r2SCAN meta-GGA gives nickel in Fm-3m (under uniaxial tension along [111], all other stress components relaxed) (remark: not checked against measurements; in PBEsol an instability sets in before the peak) an engineering tensile strain at the peak stress of 25 %.
r2SCAN+rVV10 predicts that Sb2Te3 in R-3m (tetradymite structure, in tension along [0001], other stresses relaxed) (remark: not checked against measurements) has an engineering tensile strain at the peak stress of 8.8 %.
r2SCAN meta-GGA gives aluminum phosphide in F-43m (under uniaxial tension along [100], all other stress components relaxed) (remark: not checked against measurements; in r2SCAN an instability sets in before the peak) an engineering tensile strain at the peak stress of 37.5 %.